DFT results

According to PBEsol, TlI3(010) (space group No. 62) (15.5 Å film) has a surface energy per unit area of 0.07 J/m^2. At the PBEsol level, MgLaAu4Zn2(10-10) (space group No. 166) (3.9 Å film) shows a surface energy per unit area of 1.08 J/m^2. At the HSE06 level, the (001) surface of V11Co (space group Immm) (12.3 Å film) (remark: doubtful: it includes the strain energy of another functional's geometry) shows a surface energy per unit area of 2.93 J/m^2. According to r2SCAN, Zr3Ir2RhAl3(10-10) (space group No. 189) (6.1 Å film) has a surface energy per unit area of 2.18 J/m^2. According to PBEsol+SOC, TiMnIrZn(110) (space group No. 216) (4.2 Å film) (remark: doubtful: it includes the strain energy of another functional's geometry) has a surface energy per unit area of 1.96 J/m^2. At the HSE06 level, NiSbTe(001) (space group No. 198) (12.5 Å film) (remark: doubtful: it includes the strain energy of another functional's geometry) shows a surface energy per unit area of 0.43 J/m^2. At the HSE06 level, Cu2Si(10-10) (space group No. 189) (9.9 Å film) (remark: doubtful: it includes the strain energy of another functional's geometry) shows a surface energy per unit area of 1.12 J/m^2. At the SCAN+rVV10 level, LaAuO(11-20) (space group No. 166) (8.1 Å film) (remark: doubtful: it includes the strain energy of another functional's geometry) shows a surface energy per unit area of 0.90 J/m^2. According to PBEsol, In4P2AsSb(11-20) (space group No. 156) (6.4 Å film) has a surface energy per unit area of 0.50 J/m^2. According to HSE06, the (11-20) surface of BaLaTe2 (space group R-3m) (11.6 Å film) (remark: doubtful: it includes the strain energy of another functional's geometry) has a surface energy per unit area of 0.59 J/m^2. According to PBEsol+D3, NaAuC2(110) (space group No. 123) (7.9 Å film) (remark: doubtful: it includes the strain energy of another functional's geometry) has a surface energy per unit area of 0.43 J/m^2. At the r2SCAN level, MgLaPd4In2(11-20) (space group No. 166) (11.3 Å film) shows a surface energy per unit area of 1.09 J/m^2. According to mBEEF, the (110) surface of MgSnBi2 (space group I-42d) (14.2 Å film) (remark: doubtful: it includes the strain energy of another functional's geometry) has a surface energy per unit area of 0.41 J/m^2. At the PBEsol level, the (001) surface of La3GeS2 (space group Immm) (18.8 Å film) shows a surface energy per unit area of 0.92 J/m^2. At the PET-OMAD-S (machine-learned potential) level, Rh5Cu(101) (space group No. 123) (7.8 Å film) shows a surface energy per unit area of 2.42 J/m^2. According to LDA, MgHf2Ni4Al(10-10) (space group No. 164) (3.6 Å film) (remark: doubtful: it includes the strain energy of another functional's geometry) has a surface energy per unit area of 3.01 J/m^2.